{"compound": "WPt₂Ni", "space_group": "I4̄m2", "method": "hybrid DFT (HSE06)", "remark": "without LO-TO splitting", "maximum zone-center phonon frequency (no LO-TO splitting) [cm⁻¹]": 218}
{"compound": "Ti₂TaAl₃", "space_group": "P3̄m1", "method": "DFT (PBEsol)", "elastic stiffness c33 [GPa]": 293.0, "elastic stiffness c44 [GPa]": 46.37, "intraband plasma frequency ω_p (isotropic average) [eV]": 3.482, "ab-plane unscreened plasma frequency [eV]": 3.280, "ω_p ∥ c [eV]": 3.853, "product of resistivity and electron mean free path, averaged over directions [10⁻¹⁶ Ω m²]": 16.05}
{"compound": "CuSn₃O₄", "space_group": "Amm2", "system": "constrained to the CdSn₃O₄ lattice", "method": "rVV10", "density of electronic states g(E) within roughly 0.2 eV on either side of the Fermi level [states/eV per atom]": 0.237}
{"compound": "HfTiLi₂", "space_group": "P4mm", "method": "HSE12s", "density of electronic states g(E) within roughly 0.2 eV on either side of the Fermi level [states/eV per atom]": 0.520, "average Fermi velocity [10⁵ m/s]": 3.565}